Calculated properties

cubic diamond (C), substitutional Co dopant, net spin 0 μB at charge +1 and 1 μB at charge 0
functional: DD-r2SCAN
ΔQ in the one-dimensional configuration coordinate diagram (+1/0): 0.97 amu^½ Å
largest atomic displacement between the +1 and 0 charge states: 0.10 angstrom

non-crystalline In–Ga–Zn oxide with [In]:[Ga]:[Zn] = 5:1:6, Zn atom (bonded to 4 O; 3.32 Å from the defect) (the higher in coupling of 2 such) at an O vacancy holding one H (charge -1; as H on metal; the missing O was bonded to 2 In and 1 Ga; nearest metals Ga at 1.6 Å, In at 1.7 Å, In at 2.4 Å, Zn at 3.3 Å and Zn at 3.7 Å)
functional: LAK on r2SCAN geometries
remark: such values missed their lab check; a learned potential made the glass; it may ionize in a larger cell; metals trap two of the electrons, and in HSE06 such forms are almost never as stable as charge +1
⁶⁷Zn quadrupolar coupling constant C_Q: 30.0 MHz

gaseous TePh2, name: diphenyltellurium
functional: r2SCAN-D4//ωB97X-D3(BJ)
remark: not checked against measurements; the ion is at best metastable
adiabatic EA: 0.19 eV
E(neutral) − E(anion) at the anion's equilibrium geometry: 1.51 eV

amorphous GeS₂ network, one triplet O2 molecule, at one cell's bottleneck, centred 2.42 Å from the nearest atom of the undisturbed glass, closest contact O to S 2.94 Å
functional: r2SCAN+rVV10
remark: not checked against measurements; a learned potential made the glass; the search can miss sites where the gas takes an electron or reacts; the top is approximate, as no saddle converged
permeation activation energy EP (maximum along the most favorable pathway through the glass, measured from the free gas): 0.35 eV
bottleneck energy of the easiest diffusion path through the glass, relative to the most stable site: 0.61 eV
ZPE correction to the activation energy of permeation: 0.03 eV

clean β-Si₃N₄(0001) surface, surface Si atom (bonded to 3 N, and to F of the adsorbate; 0.4 Å below the adsorbate-free surface's top heavy atom) beside intact adsorbed SF6, coverage 0.67 per nm²
functional: r2SCAN on r2SCAN+rVV10 geometries
remark: the surface is metastable, as it has a lower form; at best metastable, as a reacted form is lower
ground-state QTAIM charge of Si: 3.03 e
final-state partial charge on Si from Bader analysis, including the charge of the core hole: 2.93 e

(0001) face of wurtzite-structure ZnO after hydroxylation, carrying 5.6 OH bridges per nm², surface Zn atom (bonded to 4 O; 1.3 Å below the adsorbate-free surface's top heavy atom) beside intact adsorbed trisilylamine, coverage 0.92 per nm²
functional: HSE06 ΔSCF on r2SCAN+rVV10 geometries
remark: its lab check passed, but had no case like this; the slab has an unscreened polarization field; the slab's own field lowers the top's lines by roughly 0.2 eV against the substrate's; at best metastable, as a reacted form is lower; a bond of the surface opens
ΔBE(Zn 2p3/2) vs. the substrate peak: 0.29 eV

c-BN, H–vacancy defect pair (Hᵢ–Va_B), charge +1, spin 3/2, about C3v symmetry, nucleus: N with 1 H at 1.03 Å and 3 B at 1.56 Å, 2.78 Å from the atom with the most spin
functional: PBEsol on HSE06 geometries
remark: a state with opposed spins is lower; not HSE06's ground state; not a gapped ground state in this method
¹⁴N Fermi contact hyperfine constant: -0.69 MHz
dipolar hyperfine coupling T of ¹⁴N (A∥ = A_iso + 2T): 0.54 MHz
¹⁴N nuclear quadrupole coupling constant: 0.61 MHz
net unpaired spin inside the atomic Voronoi polyhedron: 0.035 electrons

bixbyite In₂O₃, Ti–C defect pair (Ti_In–C_O), charge +2, spin 1/2, on the In site with 6 O at a mean 2.19 Å, about C1 symmetry, nucleus: O with 4 In at 2.11 to 2.25 Å, 3.45 Å from the atom with the most spin
functional: HSE
site-projected net spin of p character (PAW sphere): 0.019 electrons

atomic Cl adsorbed on Si-terminated MnP-type RhSi(011) (axes b < a < c) precovered with 7.6 Cl per nm², 1.58 nm² cell
functional: RPBE//rev-vdW-DF2
remark: the same calculation in rev-vdW-DF2 missed its lab check on clean surfaces
binding energy to the surface (negative if bound): -1.70 eV
ΔE_ads relative to the clean surface (positive = weaker adsorption): 1.60 eV

wet-etch step hydrolysing the Si-H bond of SiH₂(GeH₃)-H (SiGe cluster model) with water and assisting NH₃, 3 further explicit waters, etchant at 1 mol/L, associative path
functional: ωB97M-V/SMD//B3LYP-D4
remark: this method missed its lab check
overall free-energy barrier ΔG‡ (25 °C, largest climb from the reactants or any earlier minimum): 97.7 kJ/mol
per-bond log10 TST rate (rate in s⁻¹) for 1 M etchant at T = 25 °C: -4.3
dilute-limit log k at 25 °C (k = second-order Eyring rate constant per bond in M⁻¹ s⁻¹): -4.3

NbAs in I41md, free-standing 1.65 nm diameter [100] nanowire, 42 atoms per repeat, as Nb21As21, 300 K, current along the wire
functional: PBEsol on rescaled r2SCAN geometries
remark: not checked against measurements; partly reconstructed from the ideal cut; its moments gain little, and may vanish with more k-points
ballistic conductance Gb: 7.24 G₀
ballistic conductance per unit area: 0.266 ×10¹⁵ S/m²
ballistic conductance per area normalized to the bulk value: 4.89
electrical conductivity normalized to the bulk value for the same constant relaxation time: 1.54
G↑/(G↑ + G↓) in the ballistic limit (↑ = majority spin): 48 %

zinc-blende SiGe in F4̄3m, No. 216, germanium divacancy (Va_Ge–Va_Ge), an ordered alloy, net spin 0 μB at charge 0 and 1 μB at charge -1
functional: DD-r2SCAN
remark: the same atoms are lower as another defect; the spin is unsure; may be a broken-symmetry spin state; such barriers missed their lab check, and real ones can be far lower
Eb (Marcus), hole capture, q = -1: 0.07 eV